Computed values

Be2CuPt4 (I4/mmm, #139) | r²SCAN | volume 12.5 Å³ per atom